First-principles data

1. zinc-blende GaAs, substitutional C impurity at the As site paired with an As vacancy defect, defect charge -1, electron spin 1/2, point symmetry ~C1: PBEsol on HSE06 geometries (remark: this charge is never the stable one) total spin population on the As atoms 0.37 electrons, total spin population on the C atoms 0.00 electrons, total spin population on the Ga atoms 0.63 electrons